Calculated properties

Q: What does r²SCAN+U give for RbCu2H3Se2O10 (space group C2/m)?
A: The net magnetic moment is 0.11 μB per atom.

Task: estimate the r²SCAN result for Sc6MnIr5 (space group Cmmm).
Answer: net magnetic moment 0.35 μB per atom